Simulation summary

According to PET-OMat-S+D3(BJ) (machine-learned potential), ScInAl2N4 (R-3m) has a frequency of the lowest Γ-point optical mode (negative values denote imaginary frequencies) of 114.2 cm⁻¹, an isotropic average of the lattice thermal conductivity tensor at 300 K of 11.53 W/mK, a κ_ph(300 K) perpendicular to the c axis of 12.92 W/mK, a κ_L along the c axis at 300 K of 8.758 W/mK and an isotopically pure lattice thermal conductivity κ_pure at 300 K, averaged over x, y and z of 11.54 W/mK.

At the MACE-MPA-0 (machine-learned potential) level, BaSrCa2P2O (I4mm, No. 107) (+1% uniaxial strain along [001], other dimensions held) shows a strain energy per atom of 0.777 meV per atom and a tension-positive uniaxial stress of 0.970 GPa.

According to DFT-PBEsol, InSn2Sb (R3m, No. 160) has a formation energy of 0.05 eV per atom.

According to r²SCAN+rVV10, SnHg4Se4Te (R3m, No. 160) has a formation energy of -0.20 eV per atom.